Crystal & Space group & Method & Remark & Energy of mixing from BaIr2Ga5 and BaRh2Ga5 in the Immm structure [meV/atom] \\
\hline
Ga10RhIr3Ba2 & No. 8 & MACE-MPA-0 (machine-learned potential) & doubtful: the cell and its end members may not have kept one structure & 1.654 \\